When the (110) surface of Mg2Cr2O7 (C2/m) (4.9-Å-thick slab) is calculated with r²SCAN, the surface formation energy is 0.81 J m⁻².

We ran GAM on Ag2CdGeSe3Te (Cm) (remark: doubtful: it includes the strain energy of another functional's geometry) and found that its formation enthalpy is -0.21 eV/atom.

We ran HSE06+D3 on rock-salt barium monoxide (Fm-3m) and found that its volume per atom is 20.9 Å³/atom.

We ran r²SCAN on a neutral vacancy on the Cu sublattice in Zr4CuP (P4/mcc) (24-atom supercell, elemental reference states) and found that its ΔEf is 1.41 eV.

When a neutral vacancy on the Zn sublattice in ScZnSn (Pnma) (24-atom host supercell) is calculated with HSEsol, the mean density of states in a window of roughly ±0.4 eV centred on EF is 0.411 states/eV per atom.

We ran r²SCAN+rVV10 on the (110) surface of RuFeP4 (P2/m) (7.3-Å-thick slab) and found that its surface formation energy is 1.91 J m⁻².

We ran r²SCAN on Ni3GeSi2 (P2_1/m) and found that its closest atom–atom distance is 2.329 Å.

When a (11-20) film of MgCN2 (about 8 Å thick) is calculated with HISS+SOC, the calculated Eg^dir is 5.066 eV.

We ran AM05 on Ag incorporated on the Au sublattice (6-fold site) in Au7CuIn2Sb2 (Fmmm) (1/14 substitution) (remark: doubtful: it includes the strain energy of another functional's geometry) and found that its substitutional energy is 0.54 eV.

We ran r²SCAN+SOC on a neutral N self-interstitial in Sc3GeN2 (P6_3/mmc) (36-atom host supercell) and found that its mean density of states in a window of roughly ±0.4 eV centred on EF is 0.208 states/eV per atom.

When the (10-10) surface of Cs2InBiI6 (R-3) (5.1-Å-thick slab) is calculated with BEEF-vdW (remark: doubtful: it includes the strain energy of another functional's geometry), the surface formation energy is 0.16 J m⁻².

When Pt incorporated on the Co sublattice (site 1 of 8) in Rh5Co8Ni3 (P3m1) (4.17% Pt substitution) is calculated with GGA-PBEsol, the cell parameter a is 2.575 Å, the unit-cell parameter c is 32.62 Å, the doped-site bond distance d_avg, averaged over the 12 nearest neighbours is 2.551 Å and the relative change in volume per atom is 0.783 %.

We ran r²SCAN+SOC on neutral B at an interstitial site in SrAg3Se3 (R-3) (28-atom host supercell) and found that its mean density of states in a window of roughly ±0.4 eV centred on EF is 0.303 states/eV per atom.

We ran r²SCAN+rVV10 on Ni6V6O19Cl2 (P1) (small pair separation) and found that its total magnetic moment per cell is 14 μ_B and its highest spin moment of any atom is 1.675 μ_B.

When B incorporated on the Ge sublattice in Ag2GeSeTe2 (Cm) (1/6 substitution) is calculated with HSE, the calculated max. energy gap near EF is 0.596 eV and the calculated E_gap (HOMO-LUMO) is 0.000 eV.

When a neutral vacancy on the Sc sublattice (next to 4 Sc and 8 Y) in Y5Sc3 (P4mm) (32-atom host supercell) is calculated with r²SCAN, the mean density of states in a window of roughly ±0.4 eV centred on EF is 1.733 states/eV per atom.

We ran HSE06+D3(BJ) on Sn incorporated on the In sublattice in InGa5S6 (P3m1) (1/4 substitution) and found that its calculated E_gap (HOMO-LUMO) is 0.000 eV.

When a neutral Se self-interstitial in Zn6S5Se (C222) (24-atom supercell, elemental reference states) is calculated with r²SCAN, the ΔEf is 2.95 eV.

We ran r²SCAN on the (110) surface of ScHfCo2 (P4/mmm) (4.4 Å film) and found that its net magnetization is 0.11 μ_B/atom.

We ran LDA on Mn3Cr5Fe3Si5 (R3m) (remark: doubtful) and found that its calculated Eg is 0.00 eV.

When a neutral Se vacancy (site 4 of 7) in Sn2Pt3S3Se7 (P3m1) (45-atom cell) is calculated with mBEEF, the mean density of states in a window of roughly ±0.4 eV centred on EF is 0.184 states/eV per atom.

When Sb incorporated on the Se sublattice in TiPt2S5Se (P3m1) (1/4 substitution) is calculated with rVV10, the substitutional energy is 1.54 eV.

When the (100) surface of SnZn2Sb2 (I4cm) (4.2-Å-thick slab) is calculated with GGA-PBEsol, the work function Φ is 4.35 eV.

We ran HSE on the (110) surface of Cs2TlMnCl6 (Fm-3m) (7.5-Å-thick slab) and found that its EA is 5.37 eV.

When the (100) surface of CdHg3ZnTe5 (Imm2) (6.8-Å-thick slab) is calculated with r²SCAN, the calculated Eg^dir is 1.126 eV.

When a neutral C-on-Al antisite in Cr4InAlC2 (P-6m2) (32-atom cell) is calculated with GGA-PBEsol, the mean density of states in a window of roughly ±0.4 eV centred on EF is 0.853 states/eV per atom, the spin polarisation of the electronic states near the Fermi level is 1.90 %, the total magnetic moment per cell is 0.593 μ_B and the highest spin moment of any atom is 0.626 μ_B.

We ran r²SCAN+SOC on the (11-20) surface of CaPdAgZn (R3m) (8.8-Å-thick slab) and found that its work function Φ is 3.79 eV.

When a neutral Hf self-interstitial in Hf2NbAl (Cmcm) (32-atom host supercell) is calculated with r²SCAN, the largest displacement of a host atom is 1.876 Å.

We ran GGA-PBEsol on the (100) surface of LaRuFeP2 (I-4m2) (5.9 Å film) and found that its surface formation energy is 1.93 J m⁻².

We ran HISS on YB6 (yttrium hexaboride) (Pm-3m) and found that its calculated Eg is 0.00 eV.

We ran r²SCAN on Cu incorporated on the Fe sublattice (site 2 of 4) in Hf3Fe8Sn (Cm) (1/24 substitution) (remark: doubtful: it includes the strain energy of another functional's geometry) and found that its substitutional energy is 0.84 eV.

We ran r²SCAN on the (11-20) surface of RbScGeBr6 (P312) (7.0-Å-thick slab) and found that its EA is 3.56 eV.